Relaxed structures from a DFT study of the etch step (*O)3SiF + HF(g) + H2O(g) → (*O)2SiF2 + *OH + H2O(g) (HF breaking the Si-O back bond, with H2O as the proton's relay; biaxially strained by +4%) on α-cristobalite SiO2(101) with 4.9 single silanols per nm²

They can include metastable forms and reference structures, such as a clean host or a free molecule. Learned potentials proposed many of the starting structures, and made any amorphous part.

A slab (F2H18O64Si32), relaxed in r2SCAN+rVV10 with the first 40 atoms held:
116
Lattice="13.371 0 0 -2.1345 13.1995 0 0 0 25" pbc="T T F"
H 7.363 2.926 6
H 3.487 6.226 6
H -0.39 9.526 6
H 9.105 12.826 6
H 1.799 0.191 6.474
H 11.294 3.491 6.474
H 7.417 6.791 6.474
H 3.541 10.091 6.474
O 6.095 1.146 7.332
O 2.218 4.446 7.332
O 11.713 7.746 7.332
O 7.837 11.046 7.332
Si 6.853 2.644 7.355
Si 2.976 5.944 7.355
Si -0.9 9.243 7.355
Si 8.595 12.543 7.355
Si 2.344 0.306 7.843
O 9.637 0.539 7.774
Si 11.839 3.606 7.843
O 5.761 3.838 7.774
Si 7.962 6.906 7.843
O 1.884 7.138 7.774
Si 4.086 10.206 7.843
O 11.379 10.438 7.774
O 0 2.928 7.898
O 9.494 6.228 7.898
O 5.618 9.528 7.898
O 1.742 12.828 7.898
Si 5.441 0.018 8.345
O 2.478 1.913 8.29
Si 1.565 3.317 8.345
O 11.973 5.213 8.29
Si 11.059 6.617 8.345
O 8.097 8.513 8.29
Si 7.183 9.917 8.345
O 4.22 11.813 8.29
O 8.118 2.68 8.414
O 4.241 5.98 8.414
O 0.365 9.28 8.414
O 9.86 12.58 8.414
Si 9.468 1.824 8.775
O 10.789 2.778 8.77
Si 5.586 5.118 8.779
O 6.908 6.077 8.767
Si 1.713 8.418 8.779
O 3.031 9.382 8.766
Si 11.207 11.715 8.775
O -0.847 12.68 8.77
O 5.493 0.6 9.844
O 1.599 3.909 9.838
O 11.139 7.215 9.834
O 7.213 10.502 9.845
O 9.311 1.313 10.304
O 5.387 4.573 10.282
O 1.539 7.884 10.287
O 11.021 11.151 10.274
O 9.698 5.579 11.266
Si 10.599 6.925 11.327
Si 4.983 0.356 11.355
O 0.274 2.281 11.408
Si 1.113 3.673 11.359
O 5.835 8.913 11.426
Si 6.737 10.251 11.369
O 1.962 12.204 11.392
O 4.097 1.623 11.799
Si 9.807 1.591 11.812
Si 5.908 4.829 11.791
O 0.178 4.901 11.8
Si 2.027 8.115 11.81
O 9.688 8.184 11.76
Si -1.84 11.383 11.786
O 5.87 11.541 11.825
O 7.438 4.336 11.895
O -0.304 10.921 11.927
O 11.33 1.096 12.018
O 3.558 7.636 11.963
O 5.852 6.394 12.17
O 1.961 9.678 12.22
O -1.921 12.954 12.158
O 6.272 0.26 12.332
Si 12.903 1.195 12.34
O 9.727 3.137 12.252
O 2.401 3.59 12.32
Si 8.972 4.576 12.318
O 8.027 10.154 12.327
Si 1.241 11.113 12.35
O 11.833 6.789 12.353
Si 5.103 7.812 12.377
O 1.058 7.236 12.749
O 8.859 0.702 12.792
Si 3.766 2.865 12.784
O 4.98 3.935 12.771
Si -0.125 6.133 12.819
Si 9.392 9.406 12.774
O 10.594 10.497 12.758
Si 5.537 12.797 12.763
O 9.041 5.228 13.795
O 12.999 1.645 13.916
O 5.146 8.288 13.924
O 1.395 11.71 13.855
H 0.496 1.801 14.302
O 3.463 2.317 14.282
O -0.191 5.65 14.349
O 9.172 8.843 14.277
F 5.396 12.315 14.257
H 9.718 4.9 14.416
H 9.351 7.91 14.424
H 5.995 8.392 14.359
H 3.98 1.574 14.6
H 1.34 11.1 14.593
H 12.435 5.124 14.673
H 9.96 1.479 14.834
H 11.523 1.587 14.848
O 10.705 1.852 15.321
H 10.808 3.233 15.328
F 10.96 4.24 15.316

A slab (FH15O63Si32), relaxed in r2SCAN+rVV10 with the first 40 atoms held:
111
Lattice="13.371 0 0 -2.1345 13.1995 0 0 0 25" pbc="T T F"
H 7.363 2.926 6
H 3.487 6.226 6
H -0.39 9.526 6
H 9.105 12.826 6
H 1.799 0.191 6.474
H 11.294 3.491 6.474
H 7.417 6.791 6.474
H 3.541 10.091 6.474
O 6.095 1.146 7.332
O 2.218 4.446 7.332
O 11.713 7.746 7.332
O 7.837 11.046 7.332
Si 6.853 2.644 7.355
Si 2.976 5.944 7.355
Si -0.9 9.243 7.355
Si 8.595 12.543 7.355
Si 2.344 0.306 7.843
O 9.637 0.539 7.774
Si 11.839 3.606 7.843
O 5.761 3.838 7.774
Si 7.962 6.906 7.843
O 1.884 7.138 7.774
Si 4.086 10.206 7.843
O 11.379 10.438 7.774
O 0 2.928 7.898
O 9.494 6.228 7.898
O 5.618 9.528 7.898
O 1.742 12.828 7.898
Si 5.441 0.018 8.345
O 2.478 1.913 8.29
Si 1.565 3.317 8.345
O 11.973 5.213 8.29
Si 11.059 6.617 8.345
O 8.097 8.513 8.29
Si 7.183 9.917 8.345
O 4.22 11.813 8.29
O 8.118 2.68 8.414
O 4.241 5.98 8.414
O 0.365 9.28 8.414
O 9.86 12.58 8.414
Si 9.468 1.82 8.775
O 10.785 2.783 8.768
Si 5.588 5.117 8.778
O 6.908 6.078 8.768
Si 1.714 8.419 8.779
O 3.032 9.382 8.767
Si 11.207 11.718 8.779
O -0.844 12.678 8.768
O 5.491 0.601 9.843
O 1.609 3.92 9.834
O 11.107 7.198 9.843
O 7.212 10.506 9.843
O 9.308 1.286 10.289
O 5.405 4.567 10.283
O 1.544 7.887 10.291
O 11.023 11.183 10.289
Si 4.962 0.35 11.346
O 0.228 2.278 11.335
Si 1.084 3.654 11.337
O 9.675 5.618 11.376
Si 10.592 6.955 11.353
O 5.848 8.884 11.396
Si 6.714 10.247 11.357
O 1.936 12.2 11.364
Si 9.794 1.549 11.806
O 4.067 1.614 11.78
Si 5.887 4.816 11.804
O 0.156 4.897 11.774
Si 2.028 8.124 11.814
O 9.708 8.231 11.78
Si 11.521 11.428 11.805
O 5.804 11.505 11.806
O 11.319 1.077 12.002
O 7.413 4.314 11.974
O 3.557 7.651 11.98
O -0.323 10.934 11.955
O 9.701 3.108 12.206
O 5.832 6.379 12.187
O 1.942 9.684 12.227
O -1.913 12.992 12.199
O 6.232 0.243 12.341
O 2.353 3.562 12.327
Si 8.965 4.538 12.345
O 11.854 6.828 12.346
O 7.994 10.17 12.333
Si 1.229 11.124 12.348
Si 12.882 1.234 12.353
Si 5.109 7.813 12.374
O 8.824 0.659 12.747
Si 3.728 2.845 12.775
O 4.931 3.93 12.763
Si -0.118 6.133 12.786
O 1.065 7.232 12.753
Si 9.371 9.455 12.781
O 10.57 10.545 12.769
Si 5.503 12.77 12.751
O 9.158 5.138 13.849
O 1.415 11.737 13.845
O 13.003 1.795 13.875
O 5.182 8.313 13.914
F 5.362 12.273 14.24
H 0.511 1.827 14.266
O 3.455 2.286 14.275
O -0.199 5.623 14.32
H 6.043 8.494 14.3
O 9.101 8.903 14.283
H 3.92 1.49 14.543
H -0.711 4.83 14.493
H 8.782 4.646 14.581
H 9.618 8.15 14.578
H 1.407 11.129 14.586
